First-principles data

When Ir2Si3 (P-3m1) is calculated with LDA, the frequency of the lowest Γ-point optical mode (negative values denote imaginary frequencies) is 96.24 cm⁻¹. We ran PBEsol on ScTiP2 (#166) and found that its formation energy per atom is -1.38 eV atom⁻¹. When K3Ta2SbO9 (P-3m1) is calculated with MACE-MPA-0 (machine-learned potential), the frequency of the lowest Γ-point optical mode (negative values denote imaginary frequencies) is 142.2 cm⁻¹. When strontium hexafluorotitanate (#166) is calculated with RPA@r2SCAN, the formation energy per atom is -3.75 eV atom⁻¹.